ScNbC2 (R-3m) by r²SCAN => particle elongation (Gibbs–Wulff construction) 1.01, particle flatness (Wulff model) 1, area fraction of the dominant facet family in the Wulff shape 100 %, average surface energy γ_avg of the Wulff particle 1.53 J/m2, E_f of a 5 nm nanoparticle -0.580 eV atom⁻¹, equilibrium morphology sphericity 0.81
Ba16LaAg8Sc7O32 (I4/mmm), (110) facet by r²SCAN => surface formation energy 0.8 J/m2
double perovskite Sr2DyRuO6 by r²SCAN => volume 14 Å^3/atom
TlCa2Cl5 (P21/c) by optB88-vdW => computed band gap E_g 4.1 eV
KAg3Mn(CN)6 (P312) by r²SCAN => largest atom-resolved magnetic moment 4.22 Bohr magnetons, spontaneous magnetization 0.00 T, ferromagnetic stabilization energy relative to the lowest competing magnetic order -1 meV per magnetic atom
chalcopyrite BeSnP2 by HSE06 => volume 20 Å^3/atom
Mg25Zn7S32 (P-43m), no spin by r2SCANh => mass per unit volume 2.47 g/cm3
antiperovskite La3AlN (Pm-3m) by r²SCAN => mass per unit volume 5.73 g/cm3, decomposition energy ΔE_d (compound minus competing phases) -65 meV per atom, cohesive energy 4.92 eV atom⁻¹, density of states at the Fermi level 0.46 per eV per atom
YIrSi (Pnma), (201) facet by r²SCAN => electron work function 3.6 eV
Ba3MoO6 (P21/c) by PET-MAD corrected by r2SCAN, by classical dynamics => activation energy for O diffusion with 2% O vacancies from MD with a DFT-corrected potential 0.59 eV, log₁₀ D*(O) (value or upper bound, 1200 K, 2% O vacancies, MD with a DFT-corrected MLIP) -6.77 cm²/s, logarithm of the oxygen ion conductivity (or its upper limit) at 1200 K with 2% vacancies on the oxygen sublattice -1.42 log₁₀ of S/cm
NaV3O7 (Pnma) by r2SCAN+U => magnetic moment 0.0 Bohr magnetons per atom
Ti6In2O (Fm-3m) by r²SCAN => bulk modulus B_0 136 GPa
KSrBi2 (C2/m), (201) facet by r²SCAN => electron work function 2.8 eV
Ca7SnN6 (Ibam), Os(Sn) center by the study of a defect (r2SCAN, against HSE06's band edges, with one trapped carrier's self-interaction removed) => defect formation energy for a midgap Fermi level, minimized over the allowed atomic chemical potentials -0.32 eV
scandium tellurate (P321) by r2SCAN+rVV10 => volume 12 Å^3/atom
Be7Cd8SnGe16P32 (I-4), (211) surface by r²SCAN => surface formation energy 0.6 J/m2
ScNiP (Pnma), B(i) center by r²SCAN => binding energy E_b of one inserted B atom -2.61 eV, relaxation volume of one B interstitial 13.1 Å3, difference in total cell magnetic moment (with minus without one interstitial B atom) 0.00 Bohr magnetons
SrAlSiH (P3m1) by r²SCAN => volume 19 Å^3/atom
CuAlSnSe4 (I-4) by r²SCAN => mass per unit volume 4.99 g/cm3, decomposition energy ΔE_d (compound minus competing phases) 16 meV per atom, cohesive energy 3.58 eV atom⁻¹
SnGe3O8 (Immm), Te(Sn) center by r2SCAN, against HSE06's band edges => deepest defect energy level (above the VBM or below the CBM, whichever is closer) 0.83 eV
ScSeS (C2/m), (010) facet by r2SCAN+rVV10 (remark: about 0.8 eV more on a face of like energy) => IE (semilocal DFT) 5.19 eV, electron affinity E_ea calculated with a semilocal XC functional 3.98 eV
ZnVO3 (C2/c), element: V by PBEsol+U+V (U and V by linear response) => maximum local magnetic moment (PBEsol+U+V) 0.81 Bohr magnetons
NaRuAs (P4/nmm) by r²SCAN => formation energy from the elements -0.5 eV atom⁻¹
h-boron nitride (P63/mmc), Cd(B) center by the study of a defect (r2SCAN+rVV10, against HSE06's band edges, with one trapped carrier's self-interaction removed) => defect formation energy for a midgap Fermi level, minimized over the allowed atomic chemical potentials 6.59 eV